First-principles data

Q: What does PET-MAD-S 1.6 (machine-learned potential) give for Fr3TeS in P-6?
A: The elastic stiffness c44 is 9.19 GPa, the maximum phonon frequency at Γ (simulation cell) is 422.2 1/cm, the Hill-averaged Poisson ratio is 0.324, the longitudinal wave speed cL in a polycrystal is 1.873 km/s, the polycrystalline transverse sound velocity is 0.957 km/s and the Debye characteristic temperature from elastic data is 88.72 K.

Q: What does PET-OMAD-S (machine-learned potential) give for ordered Cd0.8Mg0.2Te in R-3m?
A: The elastic stiffness c44 is 30.83 GPa, the Hill-averaged Poisson ratio is 0.304, the longitudinal wave speed cL in a polycrystal is 3.415 km/s, the polycrystalline transverse sound velocity is 1.811 km/s and the Debye characteristic temperature from elastic data is 201.5 K.

Q: What does DFT-PBEsol give for ordered In0.5Al0.5As0.75Sb0.25 in R3m?
A: The elastic stiffness c44 is 23.99 GPa, the Hill-averaged Poisson ratio is 0.296, the theoretical Vickers hardness (Hv, empirical model) is 4.084 GPa, the longitudinal wave speed cL in a polycrystal is 4.379 km/s, the polycrystalline transverse sound velocity is 2.358 km/s and the Debye characteristic temperature from elastic data is 261.6 K.

Q: What does MACE-MPA-0 (machine-learned potential) give for InAuNiSn in P3m1?
A: The elastic stiffness c44 is 37.33 GPa, the Hill-averaged Poisson ratio is 0.337, the longitudinal wave speed cL in a polycrystal is 3.520 km/s, the polycrystalline transverse sound velocity is 1.744 km/s and the Debye characteristic temperature from elastic data is 213.4 K.